First-principles data

Calculations on hexagonal As2 Mn6 Ni1 (P-62m, #189) with DFT-r2SCAN (remark: doubtful: it includes the strain energy of another functional's geometry) yield a formation energy per atom of -0.07 eV per atom.

Calculations on hexagonal Ag3 Au3 La2 Sr1 (P-62m, #189) with DFT-PBEsol yield a formation energy per atom of -0.52 eV per atom.

With LAK, we obtain for Pd3Cd7 (Im-3m) (remark: doubtful: it includes the strain energy of another functional's geometry) a formation energy per atom of -0.17 eV per atom.

With r2SCAN+rVV10, we obtain for tetragonal Al2 Ir2 Mn1 Pd1 Ti2 (P-4m2, #115) (remark: doubtful: it includes the strain energy of another functional's geometry) a formation energy per atom of -0.89 eV per atom.

Calculations on monoclinic Nb1 Se5 Ta1 (Pm, #6) with DFT-r2SCAN yield a formation energy per atom of -0.50 eV per atom.

Calculations on tetragonal Ni3 Pd1 Pt4 (I4/mmm, #139) with DFT-PBEsol yield a formation energy per atom of -0.07 eV per atom.

Calculations on monoclinic In2 S1 Se1 Te1 (Pm, #6) with rev-vdW-DF2 yield a formation energy per atom of -0.45 eV per atom.

With HSE06+D3(BJ), we obtain for monoclinic S1 Se3 Sn1 Ti1 (Cm, #8) (remark: doubtful: it includes the strain energy of another functional's geometry) a formation energy per atom of -0.83 eV per atom.

With WC, we obtain for cubic Ag3 V1 (Pm-3m, #221) a formation energy per atom of 0.33 eV per atom.

With DFT-HSE06, we obtain for tetragonal Ge2 Nb1 Ta2 Zr1 (P4mm, #99) (remark: doubtful: it includes the strain energy of another functional's geometry) a formation energy per atom of -0.58 eV per atom.

Calculations on tetragonal Ag6 Al1 Co1 (P4/mmm, #123) with PET-OMat-S (machine-learned potential) (remark: not the ground state) yield a formation energy per atom of 0.14 eV per atom.

Calculations on monoclinic ordered Al0.75Ga0.25P0.25As0.75 (Cm, #8) with DFT-PBEsol yield a formation energy per atom of -0.43 eV per atom.

Calculations on Pt4BSi (C2/m) with MACE-MPA-0 (machine-learned potential) yield a formation energy per atom of -0.44 eV per atom.

Calculations on monoclinic Fe1 P1 Te1 (P21/c, #14) with PET-OMat-S (machine-learned potential) yield a formation energy per atom of -0.38 eV per atom.

With mBEEF, we obtain for tetragonal Au3 Ba2 O6 Y1 (P4/mmm, #123) (remark: doubtful: it includes the strain energy of another functional's geometry) a formation energy per atom of -1.75 eV per atom.

Calculations on hexagonal Au1 Cu1 P2 Sr2 (P-6m2, #187) with LAK (remark: doubtful: it includes the strain energy of another functional's geometry) yield a formation energy per atom of -0.93 eV per atom.